First-principles data

BuSH adsorbed on bare cubic TaN(100), distorted, molecular adsorption, coverage 0.65 nm⁻²; r²SCAN+rVV10 (remark: the thin slab distorts; the surface is metastable, as it has a lower form); shortest S-Ta bond length between adsorbate and surface 2.63 Å; maximum adsorption-induced S–C bond length change 0.014 Å; maximum adsorption-induced C–H bond length change 0.011 Å